Simulation summary

## FIPb, nanosheet
N12-SX results
computed smallest direct gap: 3.708 eV

## monoclinic ordered Hf0.5Zr0.5Mo2O8 (Pm), +0.8% biaxial strain in the (001) plane
HSE06 results
computed smallest direct gap: 4.843 eV

## orthorhombic Bi2Cs2Pt (Cmcm), on the lattice of Cs2PtSb2
LDA results
computed smallest direct gap: 0.419 eV

## BaYLiTe3 (P21/m)
WC results
computed smallest direct gap: 0.895 eV